At the r2SCAN meta-GGA level, the (100) VW₈ surface [I4/mmm, No. 139] (t_film = 4.7 Å) shows a mean distance to the nearest neighbour of 2.521 Å, a distance between the film's outermost nuclei of 2.983 Å and a shortest distance between two atoms of 2.333 Å.
At the DFT-LDA level, P substituting for C (site 3 of 3) in Sn3Si4C3 [P1] (1 in 9) shows a density of states within about 0.4 eV of the Fermi level of 0.211 states/eV per atom.
According to DFT (PBEsol), cobalt replacing copper in YNi₃Cu₂ [P6/mmm, No. 191] (substituted fraction x = 1/12) has a density of states within about 0.4 eV of the Fermi level of 0.833 states/eV per atom, a spin polarisation near the Fermi level of -9.33 % and a largest spin moment on one atom of 0.962 μB.
According to HSE06 hybrid DFT, Ca₄MgTe₃S₂ [Imm2, No. 44] (remark: doubtful: it includes the strain energy of another functional's geometry) has an energy of mixing from Ca4MgS5 and Ca4MgTe5 in the Immm structure of 58.01 meV/atom.